- NH4NaPO3F·H2O (Pc, monoclinic): r²SCAN+rVV10 high-frequency edge of the phonon DOS 3614 cm⁻¹, ωLO,max at Γ 3614 cm⁻¹, phonon band centre 997 cm⁻¹, Debye temperature from the mean phonon frequency 1913 K, largest gap in the vibrational density of states (VDOS) 1295 cm⁻¹, zero-point vibrational energy (ZPVE) 185.5 meV per atom
- chalcopyrite AgGaSe2: r²SCAN+rVV10 high-frequency edge of the phonon DOS 268 cm⁻¹, ωLO,max at Γ 268 cm⁻¹, phonon band centre 140 cm⁻¹, Debye temperature from the mean phonon frequency 269 K, largest gap in the vibrational density of states (VDOS) 31 cm⁻¹, zero-point vibrational energy (ZPVE) 26.1 meV per atom [experiment: Debye temperature 156 K (chalcopyrite)]
- half-Heusler TmPtSb: DFT-r2SCAN (remark: may be too low, without LO-TO splitting) high-frequency edge of the phonon DOS 176 cm⁻¹
- Bi2NiO6 (P42/mnm, tetragonal): r²SCAN+U (remark: may be too low, without LO-TO splitting) high-frequency edge of the phonon DOS 670 cm⁻¹
- Ho(TeO3)Cl (Pnma, orthorhombic): DFT-r2SCAN high-frequency edge of the phonon DOS 852 cm⁻¹, ωLO,max at Γ 852 cm⁻¹, phonon band centre 289 cm⁻¹, Debye temperature from the mean phonon frequency 555 K, largest gap in the vibrational density of states (VDOS) 133 cm⁻¹, zero-point vibrational energy (ZPVE) 53.8 meV per atom
- AgAlTeSe (Cc, monoclinic): r²SCAN+rVV10 high-frequency edge of the phonon DOS 369 cm⁻¹, ωLO,max at Γ 369 cm⁻¹, phonon band centre 158 cm⁻¹, Debye temperature from the mean phonon frequency 302 K, largest gap in the vibrational density of states (VDOS) 109 cm⁻¹, zero-point vibrational energy (ZPVE) 29.3 meV per atom
- Y6ZrO12 (R-3): DFT-r2SCAN (remark: may be too low, without LO-TO splitting) high-frequency edge of the phonon DOS 702 cm⁻¹
- In2S (P31m): r²SCAN+rVV10 (remark: may be too low, without LO-TO splitting) high-frequency edge of the phonon DOS 209 cm⁻¹
- ScIn3S6 (R3, rhombohedral): DFT-r2SCAN high-frequency edge of the phonon DOS 360 cm⁻¹, ωLO,max at Γ 360 cm⁻¹, phonon band centre 194 cm⁻¹, Debye temperature from the mean phonon frequency 373 K, largest gap in the vibrational density of states (VDOS) 0 cm⁻¹, zero-point vibrational energy (ZPVE) 36.1 meV per atom
- Sr3VO6 (Cmc21, orthorhombic): DFT-r2SCAN high-frequency edge of the phonon DOS 866 cm⁻¹, ωLO,max at Γ 854 cm⁻¹, phonon band centre 308 cm⁻¹, Debye temperature from the mean phonon frequency 591 K, largest gap in the vibrational density of states (VDOS) 321 cm⁻¹, zero-point vibrational energy (ZPVE) 57.3 meV per atom
- CuAlCOCl4 (P-1, triclinic): r²SCAN+rVV10 high-frequency edge of the phonon DOS 2177 cm⁻¹, ωLO,max at Γ 2177 cm⁻¹, phonon band centre 289 cm⁻¹, Debye temperature from the mean phonon frequency 554 K, largest gap in the vibrational density of states (VDOS) 1599 cm⁻¹, zero-point vibrational energy (ZPVE) 53.7 meV per atom
- Rb3Sn2(SO4)2Cl3 (C2/m, monoclinic): DFT-r2SCAN high-frequency edge of the phonon DOS 1259 cm⁻¹, ωLO,max at Γ 1258 cm⁻¹, phonon band centre 335 cm⁻¹, Debye temperature from the mean phonon frequency 644 K, largest gap in the vibrational density of states (VDOS) 301 cm⁻¹, zero-point vibrational energy (ZPVE) 62.4 meV per atom
- YAu3F12 (R-3c, rhombohedral): DFT-r2SCAN high-frequency edge of the phonon DOS 673 cm⁻¹, ωLO,max at Γ 661 cm⁻¹
- CuMnAsS4 (Imma): DFT-r2SCAN high-frequency edge of the phonon DOS 361 cm⁻¹, phonon band centre 198 cm⁻¹, Debye temperature from the mean phonon frequency 379 K, largest gap in the vibrational density of states (VDOS) 0 cm⁻¹, zero-point vibrational energy (ZPVE) 36.8 meV per atom, heat capacity per unit mass at constant volume and 298 K 0.498 J g⁻¹ K⁻¹
- K2Na3P3O10 (C2/c, monoclinic): DFT-r2SCAN high-frequency edge of the phonon DOS 1240 cm⁻¹, ωLO,max at Γ 1238 cm⁻¹, phonon band centre 426 cm⁻¹, Debye temperature from the mean phonon frequency 817 K, largest gap in the vibrational density of states (VDOS) 109 cm⁻¹, zero-point vibrational energy (ZPVE) 79.2 meV per atom
- RbCr3S5 (C2/m, monoclinic): DFT-r2SCAN high-frequency edge of the phonon DOS 388 cm⁻¹, ωLO,max at Γ 382 cm⁻¹, phonon band centre 231 cm⁻¹, Debye temperature from the mean phonon frequency 443 K, largest gap in the vibrational density of states (VDOS) 0 cm⁻¹, zero-point vibrational energy (ZPVE) 43.0 meV per atom
- Sn3SbF9 (Pbcm, orthorhombic): DFT-r2SCAN high-frequency edge of the phonon DOS 578 cm⁻¹, ωLO,max at Γ 578 cm⁻¹, phonon band centre 204 cm⁻¹, Debye temperature from the mean phonon frequency 391 K, largest gap in the vibrational density of states (VDOS) 41 cm⁻¹, zero-point vibrational energy (ZPVE) 37.9 meV per atom
- AuInS2 (R-3m, rhombohedral): DFT-r2SCAN high-frequency edge of the phonon DOS 419 cm⁻¹, phonon band centre 185 cm⁻¹, Debye temperature from the mean phonon frequency 356 K, largest gap in the vibrational density of states (VDOS) 83 cm⁻¹, zero-point vibrational energy (ZPVE) 34.5 meV per atom, heat capacity per unit mass at constant volume and 298 K 0.243 J g⁻¹ K⁻¹
- Ag4Au4In (I4/mmm, tetragonal): DFT-r2SCAN high-frequency edge of the phonon DOS 154 cm⁻¹, phonon band centre 90 cm⁻¹, Debye temperature from the mean phonon frequency 173 K, largest gap in the vibrational density of states (VDOS) 0 cm⁻¹, zero-point vibrational energy (ZPVE) 16.8 meV per atom, heat capacity per unit mass at constant volume and 298 K 0.165 J g⁻¹ K⁻¹
- theta-TaN: DFT-r2SCAN high-frequency edge of the phonon DOS 641 cm⁻¹, phonon band centre 382 cm⁻¹, Debye temperature from the mean phonon frequency 733 K, largest gap in the vibrational density of states (VDOS) 200 cm⁻¹, zero-point vibrational energy (ZPVE) 71.0 meV per atom, heat capacity per unit mass at constant volume and 298 K 0.190 J g⁻¹ K⁻¹
- BaTb2PdO5 (P4/mbm, tetragonal): DFT-r2SCAN high-frequency edge of the phonon DOS 712 cm⁻¹, phonon band centre 279 cm⁻¹, Debye temperature from the mean phonon frequency 535 K, largest gap in the vibrational density of states (VDOS) 125 cm⁻¹, zero-point vibrational energy (ZPVE) 51.9 meV per atom, heat capacity per unit mass at constant volume and 298 K 0.292 J g⁻¹ K⁻¹
- layered perovskite Li2SrTa2O7 (Cmcm, orthorhombic): DFT-r2SCAN high-frequency edge of the phonon DOS 923 cm⁻¹, phonon band centre 348 cm⁻¹, Debye temperature from the mean phonon frequency 667 K, largest gap in the vibrational density of states (VDOS) 7 cm⁻¹, zero-point vibrational energy (ZPVE) 64.6 meV per atom, heat capacity per unit mass at constant volume and 298 K 0.404 J g⁻¹ K⁻¹
- Ca3MoN3 (Cmcm, orthorhombic): DFT-r2SCAN (remark: may be too low, without LO-TO splitting) high-frequency edge of the phonon DOS 780 cm⁻¹
- Zr6CuBi2 (P-62m): DFT-r2SCAN high-frequency edge of the phonon DOS 252 cm⁻¹, phonon band centre 141 cm⁻¹, Debye temperature from the mean phonon frequency 270 K, largest gap in the vibrational density of states (VDOS) 6 cm⁻¹, zero-point vibrational energy (ZPVE) 26.1 meV per atom, heat capacity per unit mass at constant volume and 298 K 0.209 J g⁻¹ K⁻¹
- MnV2Se4 (C2/m, monoclinic): DFT-r2SCAN high-frequency edge of the phonon DOS 310 cm⁻¹, ωLO,max at Γ 310 cm⁻¹, phonon band centre 169 cm⁻¹, Debye temperature from the mean phonon frequency 325 K, largest gap in the vibrational density of states (VDOS) 20 cm⁻¹, zero-point vibrational energy (ZPVE) 31.5 meV per atom
- Sc2WO6 (P42/mnm, tetragonal): DFT-r2SCAN high-frequency edge of the phonon DOS 863 cm⁻¹, phonon band centre 377 cm⁻¹, Debye temperature from the mean phonon frequency 724 K, largest gap in the vibrational density of states (VDOS) 46 cm⁻¹, zero-point vibrational energy (ZPVE) 70.2 meV per atom, heat capacity per unit mass at constant volume and 298 K 0.455 J g⁻¹ K⁻¹
- LaPtSi2 (Cmcm, orthorhombic): DFT-r2SCAN high-frequency edge of the phonon DOS 370 cm⁻¹, phonon band centre 194 cm⁻¹, Debye temperature from the mean phonon frequency 373 K, largest gap in the vibrational density of states (VDOS) 26 cm⁻¹, zero-point vibrational energy (ZPVE) 36.1 meV per atom, heat capacity per unit mass at constant volume and 298 K 0.234 J g⁻¹ K⁻¹
- ordered BaTe0.5S0.5 (R-3m, rhombohedral): r²SCAN+rVV10 high-frequency edge of the phonon DOS 223 cm⁻¹, ωLO,max at Γ 223 cm⁻¹, phonon band centre 105 cm⁻¹, Debye temperature from the mean phonon frequency 202 K, largest gap in the vibrational density of states (VDOS) 0 cm⁻¹, zero-point vibrational energy (ZPVE) 19.6 meV per atom
- 2H-NbS2 (P63/mmc, hexagonal): r²SCAN+rVV10 (remark: may be too low, without LO-TO splitting) high-frequency edge of the phonon DOS 407 cm⁻¹
- Ba4Ga2Te2S5 (P4/mbm, tetragonal): r²SCAN+rVV10 high-frequency edge of the phonon DOS 378 cm⁻¹, ωLO,max at Γ 378 cm⁻¹, phonon band centre 149 cm⁻¹, Debye temperature from the mean phonon frequency 286 K, largest gap in the vibrational density of states (VDOS) 96 cm⁻¹, zero-point vibrational energy (ZPVE) 27.7 meV per atom
- La2TeI2 (R-3m, rhombohedral): r²SCAN+rVV10 (remark: may be too low, without LO-TO splitting) high-frequency edge of the phonon DOS 167 cm⁻¹
- TlInS2 (R-3m, rhombohedral): DFT-r2SCAN high-frequency edge of the phonon DOS 288 cm⁻¹, ωLO,max at Γ 285 cm⁻¹, phonon band centre 141 cm⁻¹, Debye temperature from the mean phonon frequency 271 K, largest gap in the vibrational density of states (VDOS) 0 cm⁻¹, zero-point vibrational energy (ZPVE) 26.2 meV per atom